When TiNi4Ga (C2/m) is calculated with r2SCAN+rVV10, the volume is 11.6 Å³ per atom.
We ran r2SCAN+D3(BJ) on ordered NI$_{0.5}$Br$_{0.5}$Cl (No. 2) (remark: doubtful: the cell may not be fully relaxed) and found that its highest zone-centre vibration of the computed cell is 2402 cm⁻¹.
When TiSiC2 (P3m1) is calculated with N12 (remark: doubtful), the mean electronic relative permittivity is 14.71 and the long-wavelength refractive index (mean over directions) is 3.835.
We ran PBEsol+SOC on strontium vanadium zinc fluoride (SrVZnF$_{6}$) (No. 149) and found that its magnetic moment is 0.33 μB per atom.
When CdAg$_{2}$GeSeTe$_{3}$ (No. 8) (uniaxial strain ∥ [100]: +1%) is calculated with SG4, the volume is 29.7 Å³ per atom.
We ran r2SCAN+D3(BJ) on CoAsO$_{4}$ (No. 12) (P = 4 GPa) and found that its longest distance from Co to its first shell of neighbours is 1.898 Å and its change in volume is -6.527 %.
When intermetallic MnAu$_{2}$ (No. 139) (constrained to the TiAu$_{2}$ lattice) is calculated with vdW-DF-cx, the magnetic moment is 1.34 μB per atom. When unstrained MnAu2 (I4/mmm) is measured, the saturation moment per atom is 1.16 μB (in a saturating field, field-induced ferromagnetic state, above 20 kOe).
When intermetallic Co$_{9}$Ni$_{2}$Ir (No. 189) is calculated with r2SCAN+rVV10, the magnetic moment is 1.52 μB per atom.
We ran r2SCAN meta-GGA on intermetallic BaCuZnGa$_{2}$ (No. 119) and found that its density is 6.340 g/cm³, its mean distance to the nearest neighbour is 2.743 Å, its lattice constant a is 4.500 Å, its lattice constant c is 10.49 Å and its mean distance from the Cu site to its 4 nearest neighbours is 2.565 Å.
We ran r2SCAN meta-GGA on Hf$_{4}$BN (No. 65) and found that its formation energy is -0.85 eV per atom.
When D022 Pd$_{3}$Ta (No. 139) (uniaxial strain ∥ [100]: +3.6%) is calculated with r2SCAN meta-GGA, the density of states within about 0.2 eV of the Fermi level is 0.355 states/eV per atom, the mean Fermi velocity is 5.429 10⁵ m/s, the energy relative to the unstrained cell is 9.468 meV/atom and the uniaxial stress, positive in tension is 5.593 GPa.
When intermetallic Y$_{4}$ZnAl$_{3}$ (No. 123) is calculated with rev-vdW-DF2, the density of states within about 0.2 eV of the Fermi level is 0.502 states/eV per atom.
We ran MACE-MPA-0 (machine-learned potential) on Ga3AlNAs3 (Cm) (remark: without LO-TO splitting) and found that its highest zone-center phonon is 518 cm⁻¹.
We ran BEEF-vdW on ordered KBr$_{0.5}$I$_{0.5}$ (No. 166) (remark: without LO-TO splitting) and found that its highest zone-center phonon is 130 cm⁻¹.
We ran PET-OMat-S (machine-learned potential) on bismuth telluride (Bi$_{2}$Te$_{5}$) (No. 43) and found that its formation energy is -0.03 eV per atom.
We ran PET-OMAD-S+D3(BJ) (machine-learned potential) on γ-gallium selenide (+1.5% [11$\bar{2}$0]/[1$\bar{1}$00] shear strain) and found that its energy relative to the unstrained cell is 0.544 meV/atom and its shear stress is 0.517 GPa.
When VW$_{3}$Si$_{2}$C$_{6}$ (No. 156) (P = 2.5 GPa) is calculated with r2SCAN+SOC, the calculated band gap is 0.00 eV.
When TiYNO$_{2}$ (No. 24) is calculated with r2SCAN meta-GGA, the electron effective mass is 0.82 electron masses.
We ran SOGGA on Al$_{3}$BNP$_{3}$ (No. 8) and found that its volume is 15.4 Å³ per atom.
When GaSbSeTe$_{2}$ (No. 12) is calculated with r2SCAN+D3(BJ), the formation energy is -0.28 eV per atom.
We ran HSE06 hybrid DFT on intermetallic Mg$_{3}$Pt$_{6}$Co$_{2}$Ni (No. 12) (remark: doubtful: the cell isn't fully relaxed) and found that its density of states within about 0.4 eV of the Fermi level is 0.255 states/eV per atom, its spin polarisation near the Fermi level is -17.80 %, its largest spin moment on one atom is 2.572 μB and its energy of mixing from MgPt2Ni and MgPt2Co in the Cmmm structure is -7.040 meV/atom.
When scandium nickel arsenide (ScNiAs) (No. 216) ((001)-plane biaxial strain: -1.5%) is calculated with PET-OMat-S (machine-learned potential), the mean lattice thermal conductivity at 300 K is 15.15 W/(m K), the lattice thermal conductivity across the c axis at 300 K is 15.52 W/(m K), the lattice thermal conductivity along the c axis at 300 K is 14.41 W/(m K) and the mean lattice thermal conductivity at 300 K with a single isotope of each element is 15.62 W/(m K).
When intermetallic ZnSn (No. 12) is calculated with r2SCAN meta-GGA, the density of states within about 0.2 eV of the Fermi level is 0.376 states/eV per atom.
When Cd$_{3}$SSe$_{2}$ (No. 157) is calculated with r2SCAN meta-GGA, the lowest optical phonon at the zone centre (negative if imaginary) is 36.37 cm⁻¹, the mean lattice thermal conductivity at 300 K is 7.032 W/(m K), the lattice thermal conductivity across the c axis at 300 K is 7.023 W/(m K), the lattice thermal conductivity along the c axis at 300 K is 7.049 W/(m K) and the mean lattice thermal conductivity at 300 K with a single isotope of each element is 7.188 W/(m K).